Simulation summary

Compound & Space group & System & Functional & Remark & Result \\
\hline
spinel Sc$_{2}$CdSe$_{4}$ & - & In-on-Cd substitution & HSE & - & E(+1/0) - E$_{VBM}$ 1.34 eV; E$_{CBM}$ - E(+1/0) 0.01 eV \\
Ca6HfO8 & Fm-3m & O vacancy, site 24e at 0.22 0 0 & DD-RSH-CAM & further charges may be stable & E(+2/+1) - E$_{VBM}$ 3.96 eV; E$_{CBM}$ - E(+2/+1) 3.82 eV; E(+1/0) - E$_{VBM}$ 5.42 eV; E$_{CBM}$ - E(+1/0) 2.36 eV \\